DFT results

amorphous In2O3, In atom (with a share of the trapped electrons; neighbours O at 2.12, 2.13, 2.19 and 2.38 Å; nearest metal In at 2.77 Å; 4.03 Å from the defect) at interstitial H (charge -1; as a hydroxyl; nearest metals In at 2.7 Å, In at 2.8 Å, In at 2.9 Å, In at 3.2 Å and In at 3.7 Å) / LAK on r²SCAN geometries (remark: such values missed their lab check, which had only other elements; a learned potential made the glass; metals trap two of the electrons, and in HSE06 such forms are almost never as stable as charge +1) / C_Q(¹¹⁵In) -318 MHz / η (EFG) 0.18
the reaction AlHCl2* → AlCl2* + H* on Al/Cu-terminated η2-CuAl(001) (axes b < c < a) / harmonic transition-state theory on optB88-vdW//rev-vdW-DF2 (remark: the same calculation in rev-vdW-DF2 missed its lab check on barriers) / log₁₀ of the forward rate constant k_f (s⁻¹) at 200 °C 4.4 / log₁₀ of the forward rate constant k_f (s⁻¹) at 300 °C 5.9 / log₁₀ of the forward rate constant k_f (s⁻¹) at 400 °C 7.0 / common logarithm of the rate constant of the back reaction in s⁻¹ per site, at 300 °C and unit coverages 8.1 / reactive sticking coefficient at 300 °C (log10) 0.0
one P atom on free-standing monolayer h-BN with a single B vacancy whose 3 rim atoms are replaced by O / RPBE-D3(0) on r²SCAN+rVV10 geometries (remark: r2SCAN+rVV10 missed the one such barrier measured; bonds of the sheet break open; the atom probably desorbs more easily than it passes; assumes that the spin changes freely; partly strain, at r2SCAN+rVV10's lattice constant) / activation energy for crossing the sheet from the site where it lands 2.09 eV
a-InGaZnO4 with 6.9 surface OH sites per nm², band of the Ga-O stretch of OH bonded to Ga (mixed with the bend of OH bonded to two Zn; the lower in wavenumber of 2 such; one mode per cell) at the reacting site before the step O-HfCl3* + H2O → O-HfCl2(OH)* + HCl (earlier: HfCl4 binds at O-H and loses Cl as HCl), simulation cell of 1.2 nm² / GGA-PBEsol (remark: not checked against measurements; one small patch, and a learned potential made the glass; other bonds also changed, which the equation doesn't show; rough, from few k-points) / IR intensity per cell summed over both in-plane directions 220 km/mol
ordered inverse spinel dizinc stannate [P4122], Be atom occupying a Zn lattice site (BeZn), 4a site, CN = 6 (O), d_avg = 2.13 Å / r²SCAN / unpaired electron count at charge +1 1 / unpaired electron count at charge 0 0.0
H2 adsorbed on Rh(211) precovered with 7.5 O per nm², 1.07 nm² cell / optB88-vdW//rev-vdW-DF2 (remark: the same calculation in rev-vdW-DF2 missed its lab check on clean surfaces; it may split as it lands) / adsorption energy penalty vs. the clean surface (positive = weaker binding) 0.29 eV
diamond cubic elemental silicon, pair made of an interstitial Cr atom and a substitutional Zn atom (Cr_{i}–Zn_{Si}), net spin moment: 3 μB for charge +1, 4 μB for charge 0 / r²SCAN (remark: such values missed their lab check) / Franck–Condon relaxation energy in charge state +1 after a vertical transition from charge state 0 0.07 eV / Huang–Rhys factor S for relaxation in charge state +1 from the geometry of charge state 0 3.2 / energy of the effective phonon mode at charge +1, 1D configuration coordinate for the +1/0 transition 21 meV / Franck–Condon relaxation energy in charge state 0 after a vertical transition from charge state +1 0.07 eV / Huang–Rhys factor S for relaxation in charge state 0 from the geometry of charge state +1 3.1 / energy of the effective phonon mode at charge 0, 1D configuration coordinate for the +1/0 transition 22 meV
near-interface N_Si in the HfO2/Si(001) system, top interface HfO2/Si(001), no. 1, 2.1 Å on the Si side / r²SCAN (remark: one site in one model; includes a wider rearrangement of the stack; the same calculation in HSE06 missed its lab check) / 0/-1 CTL with respect to the VBM of Si 0.51 eV